Simulation summary

Crystal; System; Theory; Remark; Highest-frequency H vibrational mode (harmonic) [cm^-1]; net Bader charge of H [e]
V_O filled by one H in amorphous InGaZnO4 (cooling rate = 270 K/ps); defect charge -1, Ga–H bond of 1.59 Å, H to nearest O 2.49 Å; DFT-r2SCAN; "a learned potential made the glass; this method's wavenumbers just missed their lab check"; 1786; -0.41
hydrogen interstitial (H_i) in a-In-Ga-Zn-O with In:Ga:Zn = 4:1:1; q = -1, d(H–Zn) = 1.65 Å, d(H–Ga) = 1.74 Å, d_min(H···O) = 2.40 Å; DFT-r2SCAN; "a learned potential made the glass; this method's wavenumbers just missed their lab check"; 1648; -0.48
hydrogen interstitial (H_i) in a-In-Ga-Zn-O with In:Ga:Zn = 1:1:4; charge -1, with H bonded to Zn at 1.86 Å, In at 1.91 Å, Zn at 2.17 Å, and 2.52 Å from the nearest O; DFT-r2SCAN; "a learned potential made the glass; this method's wavenumbers just missed their lab check"; 1274; -0.47
H_O (one H on an O site) in amorphous In-Ga-Zn oxide with In:Ga:Zn = 1:3:2; q = -1, d(H–Ga) = 1.60 Å, d(H–Zn) = 1.96 Å, d_min(H···O) = 2.74 Å; DFT-r2SCAN; "a learned potential made the glass; this method's wavenumbers just missed their lab check"; 1735; -0.43